DFT results

In-on-Hf substitutional defect near the amorphous HfO2/amorphous InGa3Zn2O8 heterointerface, 5.7 Å deep in the a-HfO2 layer measured from interface 1, bonded to 7 O by HSE (remark: one site in one model) -> net spin moment (charge state -1) 0.00 μB, length of the In atom's shortest bond, to O (charge state -1) 2.102 Å, intrinsic atomic orbital (IAO) charge of the In atom (charge state -1) 1.21 e
a C vacancy near the interface of nitrided SiO2 on the polar faces of 4H-SiC, 3.8 Å into the 4H-SiC from interface 1, the Si face, (0001), of 4H-SiC against nitrided SiO2, at a site bonded to 4 Si by HSE (remark: one site in one model) -> net spin moment (charge state -2) 0.00 μB, shortest distance across the vacancy, Si-Si (charge state -2) 2.40 Å
ordinary Ge–Ge bond with 2 extra F atoms near the GeO2/Ge(001) interface, with the GeO2 nitrided, 1.1 Å on the germanium side of interface no. 2 by HSE (remark: one site in one model) -> net spin moment (charge state 0) 0.00 μB
regular Al atom (as a self-trapping site) near the interface of amorphous Al2O3 on amorphous InGaZn4O7, 2.2 Å deep in the a-Al2O3 layer measured from interface 2, bonded to 4 O by HSE (remark: one site in one model) -> net spin moment (charge state 0) 0.00 μB
As monovacancy near the interface of HfO2-capped, In-terminated InAs(001), site 8.1 Å inside InAs from interface 1, where the upper (001) face of InAs, terminated by cations, meets HfO2, with 4 In nearest neighbours by HSE (remark: one site in one model) -> net spin moment (charge state 0) 1 μB, shortest distance across the vacancy, In-In (charge state 0) 3.21 Å, largest Hirshfeld spin of one atom, on In (charge state 0) 0.23 μB
Si vacancy near the interface between SiO2 and relaxed Si0.75Ge0.25(001), 1.2 Å into the Si0.75Ge0.25 from interface 1, at a site bonded to 1 Ge + 1 O + 2 Si by HSE (remark: one site in one model; its rebonding leaves an atom further out short of a bond) -> net spin moment (charge state -1) 1 μB, shortest distance across the vacancy, Si-Ge (charge state -1) 2.60 Å, largest Hirshfeld spin of one atom, on Si (charge state -1) 0.47 μB
near-interfacial V_O (H added) in Si4O5N2/Si(001), 0.6 Å from interface 1 on the amorphous Si4O5N2 side by HSE (remark: one site in one model) -> net spin moment (charge state +1) 0.00 μB, length of the H atom's shortest bond, to Si (charge state +1) 1.476 Å, intrinsic atomic orbital (IAO) charge of the H atom (charge state +1) -0.20 e
Zn-on-Hf substitutional defect near the amorphous HfO2/amorphous InGaZnO4 heterointerface, 2.6 Å deep in the a-HfO2 layer measured from interface 2, bonded to 6 O by HSE (remark: one site in one model) -> net spin moment (charge state 0) 0.00 μB, length of the Zn atom's shortest bond, to O (charge state 0) 1.869 Å, intrinsic atomic orbital (IAO) charge of the Zn atom (charge state 0) 1.52 e
interstitial H near the interface of SiO2 on relaxed Si0.25Ge0.75(001), d = 1.2 Å from interface 2 into a-SiO2, bonding: 1 Ge (q = +1), 1 Si (q = -1) by HSE (remark: one site in one model; its rebonding leaves an atom further out short of a bond; its depth differs with its charge) -> net spin moment (charge state -1) 0.00 μB, length of the H atom's shortest bond, to Si (charge state -1) 1.508 Å, intrinsic atomic orbital (IAO) charge of the H atom (charge state -1) -0.17 e
an O vacancy with added N near the interface of amorphous La2O3 on amorphous HfO2, 0.5 Å into the amorphous HfO2 from interface 1 by HSE (remark: one site in one model) -> net spin moment (charge state +2) 1 μB, length of the N atom's shortest bond, to O (charge state +2) 1.359 Å, intrinsic atomic orbital (IAO) charge of the N atom (charge state +2) -0.31 e, largest Hirshfeld spin of one atom, on N (charge state +2) 0.57 μB
near-interface O vacancy complexed with 2 H atoms at HfO2/GaN(0001), interface 1 between GaN (Ga face, (0001)) and amorphous HfO2, 0.8 Å into the HfO2 by HSE (remark: one site in one model; the passivant doesn't stay bonded at the defect) -> net spin moment (charge state +4) 0.00 μB
O_i near the a-Al2O3/a-In3GaZn2O8 interface, site 2.4 Å deep on the a-In3GaZn2O8 side of interface 1, coordination 2 Ga + 1 O for q = +2, 2 Ga + 1 Zn for q = -2 by HSE (remark: one site in one model; the defect moves or rebonds away from this site) -> net spin moment (charge state +1) 1 μB, length of the O atom's shortest bond, to Ga (charge state +1) 1.770 Å, intrinsic atomic orbital (IAO) charge of the O atom (charge state +1) -0.88 e, largest Hirshfeld spin of one atom, on O (charge state +1) 0.49 μB
O_i near the a-HfO2/a-SiO2 interface, site 1.0 Å deep on the a-HfO2 side of interface 2, coordination 2 Hf + 1 O for q = +2, 2 Hf + 1 Si for q = -2 by HSE (remark: one site in one model) -> net spin moment (charge state +2) 0.00 μB, length of the O atom's shortest bond, to O (charge state +2) 1.451 Å, intrinsic atomic orbital (IAO) charge of the O atom (charge state +2) -0.41 e
a Ga vacancy with added 3 H near the interface of pseudomorphic Al0.25Ga0.75N on GaN(0001), 4.2 Å into the Al0.25Ga0.75N from interface 1, the Ga face, (0001), of GaN against Al0.25Ga0.75N by HSE (remark: one site in one model) -> net spin moment (charge state 0) 0.00 μB
P substituting for In near the interface of Al2O3 with In-terminated InP(001), 8.6 Å into the InP from interface 2, the lower cation-terminated (001) face of InP against Al2O3, at a site bonded to 4 P by HSE (remark: one site in one model) -> net spin moment (charge state -1) 1 μB, length of the P atom's shortest bond, to P (charge state -1) 2.280 Å, intrinsic atomic orbital (IAO) charge of the P atom (charge state -1) 0.01 e, largest Hirshfeld spin of one atom, on P (charge state -1) 0.30 μB
substitutional C on an O site with added H near the amorphous SiO2/amorphous InGaZnO4 interface, 1.7 Å from interface 1 on the amorphous InGaZnO4 side by HSE (remark: one site in one model; the passivant doesn't stay bonded at the defect; its depth differs with its charge) -> net spin moment (charge state +7) 0.00 μB